{"compound": "SrNiF6", "space_group": "R-3m", "system": "(11-20) surface, ending in 2 F over SrNiF2", "method": "r2SCAN+U", "height of occupied surface states above the valence-band maximum (VBM) [eV]": 0.13, "direction-averaged surface stress (tensile positive) [N/m]": 0.9}
{"compound": "ScRuSn", "space_group": "I4/mmm", "system": "(103) surface, ending in half a plane of Ru over Sc", "method": "r2SCAN", "surface energy per unit area [J/m²]": 1.6}
{"compound": "Sc3ZrCu4", "space_group": "P4/mmm", "system": "(001) surface, ending in Cu over Sc, Cu and Zr", "method": "r2SCAN", "work function Φ [eV]": 4.3}
{"compound": "TiSn3O8", "space_group": "No. 71", "system": "vanadium-for-Sn substitution, site 2b at 0 0.5 0.5", "method": "r2SCAN with HSE06 band edges", "spectral width of the emission at T = 300 K (e⁻ capture, initial q = +1) [eV]": 0.66}
{"compound": "BaTiV2O8", "space_group": "No. 164", "system": "(0001) face, top layer half a plane of Ba, then O, from the bulk band edges", "method": "HSE06", "CBM depth below vacuum [eV]": 2.6}
{"compound": "Mg3HgSe4", "space_group": "No. 31", "system": "(110) face, top layer HgSe, then MgSe, from the bulk band edges", "method": "HSE06", "CBM depth below vacuum [eV]": 4.1}
{"compound": "Ba2B10O17", "space_group": "No. 2", "method": "r2SCAN", "minimum B–O interatomic distance [Å]": 1.35, "minimum Ba–O interatomic distance [Å]": 2.70}
{"compound": "fluorite-type cobalt disilicide", "system": "interstitial C (C_i) diffusion", "method": "r2SCAN", "remark": "The final single points moved r2SCAN's barrier by -0.31 eV, so it depends on the k-points, or on which electronic state a run finds; In r2SCAN a form with the displaced host atom further from the guest, or the host further rearranged, lies up to 0.5 eV below the lowest compact form", "migration barrier at least along [0 1 1] [eV]": 1.12}
{"compound": "AgGaTeSe", "space_group": "Cc", "system": "(110) surface, ending in Se over Ga, from the bulk band edges", "method": "HSE06", "ionisation energy [eV]": 5.8}
{"compound": "calcium metagermanate wollastonite", "system": "Ca self-interstitial (Ca_i)", "method": "r2SCAN with HSE06 band edges", "remark": "further charges may be stable", "transition level ε(2+/0) measured from the VBM [eV]": 3.73, "transition level ε(2+/0) measured down from the CBM [eV]": 1.69}
{"compound": "schafarzikite-type MgSb2O4", "system": "Mg self-interstitial (Mg_i), in the growth that favours it most", "method": "r2SCAN with HSE06 band edges", "remark": "further charges may be stable", "charge-state +2 formation energy (EF at the VB maximum) [eV]": 0.39, "charge-state +1 formation energy (EF at the VB maximum) [eV]": 2.34}
{"compound": "CuGe2As3", "space_group": "No. 44", "system": "(101) face, top layer CuGe2, then 2 As and, on the other side, top layer As, then 2 As", "method": "r2SCAN", "γ_avg [J/m²]": 0.64, "half the trace of the mean surface stress tensor (tensile positive) [N/m]": 0.9}
{"compound": "rutile stannic oxide", "system": "interstitial Cu (Cu_i) diffusion, +2 charge state, unpaired electrons: 1", "method": "RPA+ on HSE06's orbitals", "remark": "this method missed its lab check", "migration energy along the [0 0 1] direction [eV]": 0.28}
{"compound": "C4H2Cl2N4O2", "space_group": "No. 15", "system": "F-for-O substitution (F_O), site 8f at 0.02 0.16 0.08", "method": "HSE06", "transition level ε(+/0) measured from the VBM [eV]": 0.94, "transition level ε(+/0) measured down from the CBM [eV]": 2.56, "transition level ε(0/−) measured from the VBM [eV]": 2.16, "transition level ε(0/−) measured down from the CBM [eV]": 1.34}
{"compound": "Bi2TeS2", "space_group": "No. 160", "system": "Fe-for-Bi substitution (Fe_Bi), site 3a at 0 0 0", "method": "r2SCAN+rVV10 with HSE06 band edges", "PL FWHM (300 K, hole capture, initial charge -1) [eV]": 0.23}
{"compound": "Al4GeO8", "space_group": "No. 12", "system": "vacant Ge site (Va_Ge)", "method": "r2SCAN with HSE06 band edges", "remark": "further charges may be stable", "spectral width of the emission at T = 300 K (e⁻ capture, initial q = -1) [eV]": 0.56}